Crystal & Symmetry & System & Method & Density of states within about 0.2 eV of the Fermi energy [states/eV per atom] \\
\hline
MgIr2Sn2 & P-3m1 & -0.75% biaxial strain in the (11-20) plane & optB88-vdW & 0.411 \\
In4CuNi & No. 123 & on the lattice of NiAgIn4 & HSE12s+SOC & 0.320 \\